Q: What does mTASK give for trigonal Tl3Ga3S3Te2Se in P31m?
A: The mean electron mass is 0.17 electron masses.

Q: What does PBEsol give for tetragonal KRb2F3 in I4/mmm?
A: The mean electron mass is 0.64 electron masses.

Task: estimate the PBEsol result for tetragonal Y2MoO6 in I-42m.
Answer: mean electron mass 2.74 electron masses

Q: What does vdW-DF3-opt2 give for tetragonal YSbV2O8 in I-4m2?
A: The mean electron mass is 1.48 electron masses.

Q: What does r2SCAN give for Ga2SSe2 in Imm2?
A: The mean electron mass is 0.20 electron masses.

Q: What does BEEF-vdW give for Na2HgCl4 in Cmmm?
A: The mean electron mass is 0.56 electron masses.

Q: What does r2SCAN+D3(BJ) give for monoclinic BiSb3Te4S2 in Pm?
A: The mean electron mass is 0.10 electron masses.

Task: estimate the LDA result for tetragonal Al3P2As in I-4m2 (remark: doubtful).
Answer: mean electron mass 0.32 electron masses

Q: What does HLE17 give for monoclinic Pb2MgSnTe4 in P2/m (remark: doubtful)?
A: The mean electron mass is 0.26 electron masses.

Task: estimate the vdW-DF2 result for K2CdBr2Cl2 in C2/m.
Answer: mean electron mass 0.39 electron masses

Task: estimate the TASK result for CsRb2TeF in P4/mmm.
Answer: mean electron mass 0.43 electron masses

Q: What does N12 give for monoclinic InGaSSe2 in Cc?
A: The mean electron mass is 0.25 electron masses.

Task: estimate the rVV10 result for triclinic NbSe2IBr in P-1.
Answer: mean electron mass 1.04 electron masses

Task: estimate the rVV10 result for hexagonal BiHAt2 in P63/mmc.
Answer: mean electron mass 0.19 electron masses

Task: estimate the PBEsol result for tetragonal LaYCu2O2Te2 in P4mm (remark: doubtful).
Answer: mean electron mass 1.32 electron masses

Q: What does MGGAC give for rhombohedral SrCdC2N4 in R-3m (1/1 SL)?
A: The mean electron mass is 0.64 electron masses.

Task: estimate the r2SCAN+D3(BJ) result for triclinic As2OSeS in P1.
Answer: mean electron mass 0.27 electron masses

Task: estimate the HSE06 result for CsBiSeTe in R3m.
Answer: mean electron mass 0.17 electron masses

Task: estimate the r2SCAN result for Cd2Hg2ZnTe5 in Cm.
Answer: mean electron mass 0.05 electron masses

Q: What does PBEsol give for orthorhombic ordered Ga0.4Al0.6As0.6Sb0.4 in Imm2?
A: The mean electron mass is 0.08 electron masses.

Q: What does r2SCAN+D3(BJ) give for trigonal GeGaAsS in P3m1 (remark: doubtful)?
A: The mean electron mass is 0.28 electron masses.

Task: estimate the LDA result for monoclinic CaTlInBrCl3 in Cm (remark: doubtful: it relaxed to a cell whose proportions differ from the given one's by over 8%).
Answer: mean electron mass 0.60 electron masses

Task: estimate the rVV10 result for tetragonal ordered Mg0.25Cd0.75At2 in I-42m.
Answer: mean electron mass 0.13 electron masses

Q: What does PBEsol give for monoclinic Rb2SnF2Cl4 in C2/m?
A: The mean electron mass is 0.70 electron masses.